According to DFT-r2SCAN, Ag3B5O9(1 1 0) surface (P2_12_12_1, no. 19) has a surface energy of 0.62 J/m².
According to DFT-r2SCAN, BaHo8Cu8Pb7 (Fmm2) (no spin) has a volume of 22.7 Å3/atom.
At the DFT-r2SCAN level, Sc8As3Se5 (I4/mmm, no. 139) shows a theoretical density of 4.98 g/cm³, a decomposition energy (negative if stable) of 12 meV atom⁻¹, an atomisation energy per atom of 5.11 eV/atom and an electronic DOS g(EF) of 0.47 per eV per atom.
At the DFT-r2SCAN level, Na3YSi2O7 (P6_3, no. 173) shows a shear elastic modulus of 44 GPa and an elastic modulus (E) of 111 GPa.
According to DFT-r2SCAN, CaGdZn4(1 2 1) surface (Imm2, no. 44) has a surface energy of 1.02 J/m².
At the r2SCAN+rVV10 level, LiNbO3-type ZnGeO3 (R3c) shows a shear elastic modulus of 118 GPa and an elastic modulus (E) of 302 GPa.
At the DFT-HSE06 level, In(SH)S (Pmn21) shows a calculated bandgap energy of 2.01 eV.
According to DFT-r2SCAN, RuIr3 (I4/mmm, no. 139) has a theoretical density of 20.07 g/cm³, a decomposition energy (negative if stable) of 4 meV atom⁻¹, an atomisation energy per atom of 6.95 eV/atom and an electronic DOS g(EF) of 0.83 per eV per atom.
At the DFT-r2SCAN level, BaW2O6 (C2/m, no. 12) shows a calculated bandgap energy of 1.59 eV.
According to an estimate of Ce³⁺'s light (r2SCAN+U ΔSCF and a learned potential's force constants), SrGaAlS4 (Fddd) has an estimated ΔE_Stokes(Ce³⁺) of 0.09 eV and a predicted full width at half maximum of each of the two Ce³⁺ emission sub-bands at 300 K of 119 meV.
According to r2SCAN+rVV10, ScCoC2 (P4/nmm, no. 129) has a heat of formation of -0.37 eV/atom.
According to an optimally tuned hybrid (PBE-based, with a spin-orbit correction), KNa3WO5 (C2/m, no. 12) has a calculated Eg,dir − Eg,fund (OT hybrid functional) of 0.02 eV.
According to DFT-r2SCAN, ZnAlAsS (Pmm2) has an incompressibility of 73 GPa.
At the RPBE level, Mn11Sn8(1 0 0) surface (Pnma, no. 62) shows a RPBE-calculated hydrogen adsorption energy ΔE_H* of -0.72 eV, a RPBE-calculated sulfur adsorption energy ΔE_S* of -2.42 eV and a RPBE adsorption energy difference E_ads(H) − E_ads(S) of 1.71 eV.
According to DFT-r2SCAN, RbNaSe2O7 (P-1, no. 2) has a heat of formation of -1.19 eV/atom.
According to DFT-r2SCAN, Fe3AlSi2 (P6/mmm, no. 191) has an incompressibility of 148 GPa.
According to r2SCANh, Mg16Ta7NbN24 (Pm, no. 6) has a calculated energy gap including spin-orbit interaction of 4.05 eV, a theoretical density of 5.50 g/cm³ and a decomposition energy (negative if stable) of 57 meV atom⁻¹.
According to r2SCAN+U, ilmenite-type CuVO3 (R-3, no. 148) has an elongation of the Wulff shape of 1, a flatness of the crystal's equilibrium form of 1.486, an area fraction of the dominant facet family in the Wulff shape of 37 %, a weighted surface energy of the Wulff shape of 0.58 J/m², a formation energy of a 5-nanometer particle of -1.748 eV/atom and an ECS sphericity of 0.91.
At the r2SCAN+rVV10, for its lowest face level, La4SnTe3 (I4/mmm) shows a surface energy of 0.64 J/m² and a work function of 2.98 eV.
According to DFT-r2SCAN, Ti4GeN2(1 3 0) surface (Cmcm, no. 63) (remark: on (130), next to Ge and Ti) has an EFS(H2 dissociation, adjacent fragments, r²SCAN) of -1.24 eV.
At the DFT-r2SCAN level, Mg8ZnN6(0 3 1) surface (C222, no. 21) shows a surface energy of 0.73 J/m².
According to DFT-r2SCAN, AcVO3 (Pm-3m, no. 221) has a magnetic moment of 0.00 μB per atom.
According to DFT-r2SCAN, CaPt6Ga4 (P-6m2, no. 187) has a heat of formation of -0.81 eV/atom.
At the r2SCAN+rVV10 level, the (010) surface of PtTe7Se32 (P1) (remark: may be polar) shows a surface energy of 0.25 J/m².
According to r2SCAN+U, SrCu2O2 (I4_1/amd, no. 141) has an elongation of the Wulff shape of 1.14, a flatness of the crystal's equilibrium form of 1, an area fraction of the dominant facet family in the Wulff shape of 60 %, a weighted surface energy of the Wulff shape of 0.80 J/m², a formation energy of a 5-nanometer particle of -1.509 eV/atom and an ECS sphericity of 0.882.
At the DFT-r2SCAN level, Ba24MnMo7O48 (P1, no. 1) shows a heat of formation of -2.76 eV/atom.
According to r2SCAN+U, Li16Fe8CrB7O32 (P1, no. 1) has a heat of formation of -2.20 eV/atom.
At the DFT-r2SCAN level, interstitial Ne in θ-TaN (P-6m2) shows a binding energy of a single interstitial Ne atom of -10.77 eV, a relaxation volume of one Ne interstitial of 12.5 Å3 and a difference in total cell magnetic moment (with minus without one interstitial Ne atom) of 0.00 Bohr magnetons.
At the DFT-r2SCAN level, Ti2MoC2(2 0 -1) surface (C2/m, no. 12) shows an O adsorption energy (r2SCAN) of -1.986 eV.
According to DFT-r2SCAN, the (10-12) surface of Pt2ZrAl (P63/mmc) has a work function of 4.16 eV.
At the r2SCAN+rVV10 level, NiVF6(01-12) surface (R-3, no. 148) (remark: about 0.6 eV more on a face of like energy) shows a semi-local DFT electron affinity (EA) of 6.39 eV and a VBM depth below vacuum (semi-local functional) of 7.22 eV.
At the r2SCAN+U+rVV10 level, BiNiO4 (I4_1md, no. 109) shows a shear elastic modulus of 49 GPa and an elastic modulus (E) of 132 GPa.